DFT results

| crystal | symmetry | method | mean distance from the Au site to its first shell of neighbours [Å] |
|---|---|---|---|
| Y2Au6Al | C2/m | r2SCAN meta-GGA | 3.016 |
| AuSeO3 | P21/m | GGA-PBEsol | 2.437 |
| Au3POSe3 | Cm | r2SCAN meta-GGA | 2.758 |
| Ni4Au3In3 | P2/m | r2SCAN meta-GGA | 2.795 |